First-principles data

Co3Pd in P63/mmc, transition: Curie by r²SCAN linear response, Monte Carlo → T_C from linear-response J_ij 1919 K